Simulation summary

| Crystal | Symmetry | Functional | Remark | Mixing energy relative to Sn$_{3}$SiO$_{8}$ and Sn$_{3}$SiSe$_{8}$ in the C222 structure [meV atom⁻¹] |
|---|---|---|---|---|
| O3 Se5 Si1 Sn3 | C2, monoclinic | LDA | doubtful: it includes the strain energy of another functional's geometry | 311.8 |